## solution-phase reaction H2O + Ge(OH)2(GeH3)(OGeH3) → GeH3(OH) + Ge(OH)3(GeH3) (solvent: water), undissociated molecules at 1 mol/L in pure water, no explicit solvent
r²SCAN-D4/SMD//B3LYP-D4 results
remark: checked against only a few measurements
reaction free energy at 25 °C: -5.1 kJ/mol

## solution-phase reaction HF + Sn(OH)(OSnOH) → SnF(OH) + Sn(OH)2 (solvent: water), undissociated molecules at 1 mol/L in pure water, no explicit solvent
DLPNO-CCSD(T)/CBS//B3LYP-D4 plus ωB97M-V/SMD solvation results
remark: checked against only a few measurements; the continuum hydrates HF too weakly
reaction free energy at 25 °C: -45.9 kJ/mol

## the aqueous reaction H2O2 + Sn(OH)3(OSnF3) → SnF3(OOH) + Sn(OH)4, undissociated molecules at 1 mol/L in pure water, no explicit solvent
DLPNO-CCSD(T)/CBS//B3LYP-D4 plus ωB97M-V/SMD solvation results
remark: checked against only a few measurements
reaction free energy at 25 °C: 29.6 kJ/mol

## solution-phase reaction SiF3(NHBH2) + H2O → BH2(NH2) + SiF3(OH) (solvent: water), undissociated molecules at 1 mol/L in pure water, no explicit solvent
r²SCAN-D4/SMD//B3LYP-D4 results
remark: checked against only a few measurements
reaction free energy at 25 °C: -59.1 kJ/mol

## solution-phase reaction Si(OH)2(CH3)(OSiH3) + NH2OH → CH4 + Si(OH)2(ONH2)(OSiH3) (solvent: water), undissociated molecules at 1 mol/L in pure water, no explicit solvent
LC-ωPBE-D3(BJ)/SMD//B3LYP-D4 results
remark: checked against only a few measurements
reaction free energy at 25 °C: -79.9 kJ/mol

## the aqueous reaction S(O)2(OH)(OOH) + SiH2(OH)(AsH2) → H2SO4 + SiH2(OH)(OAsH2), undissociated molecules at 1 mol/L in pure water, no explicit solvent
PBE0-D3(BJ)/SMD//B3LYP-D4 results
remark: checked against only a few measurements
reaction free energy at 25 °C: -388.7 kJ/mol

## solution-phase reaction H2O2 + SiF(OH)2(GeH3) → H2O + SiF(OH)2(OGeH3) (solvent: water), undissociated molecules at 1 mol/L in pure water, no explicit solvent
ωB97M-V/C-PCM//B3LYP-D4 results
remark: checked against only a few measurements
reaction free energy at 25 °C: -469.5 kJ/mol

## the aqueous reaction CH3C(O)OOH + SiH2(OH)(GeH3) → CH3COOH + SiH(OH)2(GeH3), undissociated molecules at 1 mol/L in pure water, no explicit solvent
LC-ωPBE-D3(BJ)/SMD//B3LYP-D4 results
remark: checked against only a few measurements
reaction free energy at 25 °C: -442.4 kJ/mol

## conversion of HCl + Mo(O)2(OH)(NHMo(O)2(OH)) to Mo(O)2(OH)(NH2) + Mo(O)2Cl(OH) in water, undissociated molecules at 1 mol/L in pure water, no explicit solvent
DLPNO-CCSD(T)/CBS//B3LYP-D4 plus ωB97M-V/SMD solvation results
remark: checked against only a few measurements
reaction free energy at 25 °C: -91.7 kJ/mol

## conversion of HCl + Si(OH)3(OIn(OH)2(H2O)) to Si(OH)4 + InCl(OH)2(H2O) in water, undissociated molecules at 1 mol/L in pure water, no explicit solvent
ωB97M-V/C-PCM//B3LYP-D4 results
remark: checked against only a few measurements
reaction free energy at 25 °C: -71.3 kJ/mol

## solution-phase reaction Br2 + GeH2(SiH3)2 → SiH3Br + GeH2Br(SiH3) (solvent: water), undissociated molecules at 1 mol/L in pure water, no explicit solvent
ωB97M-V/C-PCM//B3LYP-D4 results
remark: checked against only a few measurements
reaction free energy at 25 °C: -250.8 kJ/mol

## solution-phase reaction H2O + Si(OH)3(PH2) → Si(OH)4 + PH3 (solvent: water), undissociated molecules at 1 mol/L in pure water, no explicit solvent
LC-ωPBE-D3(BJ)/SMD//B3LYP-D4 results
remark: checked against only a few measurements
reaction free energy at 25 °C: -88.5 kJ/mol

## the aqueous reaction Si(OH)2(NHSiH3)(OP(O)(OH)2) + H2O2 → SiH3(NH2) + Si(OH)2(OOH)(OP(O)(OH)2), undissociated molecules at 1 mol/L in pure water, no explicit solvent
LC-ωPBE-D3(BJ)/SMD//B3LYP-D4 results
remark: checked against only a few measurements
reaction free energy at 25 °C: -3.0 kJ/mol

## reaction H2O2 + In(OH)2(NHInCl2(H2O))(H2O) → InCl2(OOH)(H2O) + In(OH)2(NH2)(H2O) in water, undissociated molecules at 1 mol/L in pure water, no explicit solvent
ωB97M-V/SMD//B3LYP-D4 results
remark: checked against only a few measurements
reaction free energy at 25 °C: 18.2 kJ/mol
ΔE_rxn (electronic): 38.2 kJ/mol

## solution-phase reaction H2O + SiH2(OH)(GeH3) → SiH(OH)2(GeH3) + H2 (solvent: water), undissociated molecules at 1 mol/L in pure water, no explicit solvent
LC-ωPBE-D3(BJ)/SMD//B3LYP-D4 results
remark: checked against only a few measurements
reaction free energy at 25 °C: -76.0 kJ/mol

## conversion of HF + Si(OH)3(OSc(OH)2(H2O)) to Si(OH)4 + ScF(OH)2(H2O) in water, undissociated molecules at 1 mol/L in pure water, no explicit solvent
DLPNO-CCSD(T)/CBS//B3LYP-D4 plus ωB97M-V/SMD solvation results
remark: checked against only a few measurements; the continuum hydrates HF too weakly
reaction free energy at 25 °C: -42.9 kJ/mol

## the aqueous reaction H3PO4 + Si(OH)3(OGa(OH)2(H2O)) → P(O)(OH)2(OGa(OH)2(H2O)) + Si(OH)4, undissociated molecules at 1 mol/L in pure water, no explicit solvent
r²SCAN-D4/SMD//B3LYP-D4 results
remark: checked against only a few measurements
reaction free energy at 25 °C: -25.4 kJ/mol

## aqueous reaction HF + H16GeOSi9 (SMILES [OH][Ge]12[SiH2][SiH]3[SiH2][SiH]([SiH2][SiH]([SiH2]3)[SiH2]1)[SiH2]2) → H17FGeOSi9 (SMILES [OH][Ge]1([F])[SiH2][SiH]2[SiH2][SiH]([SiH3])[SiH2][SiH]([SiH2]2)[SiH2]1), undissociated molecules at 1 mol/L in pure water, no explicit solvent
PBE0-D3(BJ)/SMD//B3LYP-D4 results
remark: checked against only a few measurements; the continuum hydrates HF too weakly
reaction free energy at 25 °C: 0.3 kJ/mol

## solution-phase reaction NH2OH + SiH2(GeH3)2 → SiH(GeH3)2(ONH2) + H2 (solvent: water), undissociated molecules at 1 mol/L in pure water, no explicit solvent
DLPNO-CCSD(T)/CBS//B3LYP-D4 plus ωB97M-V/SMD solvation results
remark: checked against only a few measurements
reaction free energy at 25 °C: -36.7 kJ/mol

## the aqueous reaction HF + SiF3(CH2Cl) → CH3Cl + SiF4, undissociated molecules at 1 mol/L in pure water, no explicit solvent
ωB97M-V/SMD//B3LYP-D4 results
remark: checked against only a few measurements; the continuum hydrates HF too weakly
reaction free energy at 25 °C: -122.6 kJ/mol
ΔE_rxn (electronic): -120.0 kJ/mol

## conversion of H2O + Si(OH)3(OSi(OSiH3)3) to Si(OH)4 + Si(OH)(OSiH3)3 in water, undissociated molecules at 1 mol/L in pure water, no explicit solvent
ωB97M-V/SMD//B3LYP-D4 results
remark: checked against only a few measurements
reaction free energy at 25 °C: 4.6 kJ/mol
ΔE_rxn (electronic): 29.7 kJ/mol

## solution-phase reaction H2O + Si(OH)3(SiF3) → SiHF3 + Si(OH)4 (solvent: water), undissociated molecules at 1 mol/L in pure water, no explicit solvent
r²SCAN-D4/SMD//B3LYP-D4 results
remark: checked against only a few measurements
reaction free energy at 25 °C: -134.2 kJ/mol